- trigonal InGa2AlP4 (indium gallium aluminum phosphide) [P3m1]: DFT (PBEsol) ΔE_f -0.37 eV/atom
- trigonal BaMnZnF6 (barium manganese zinc fluoride) [P312]: PBEsol+DMFT theoretical bandgap energy 6.21 eV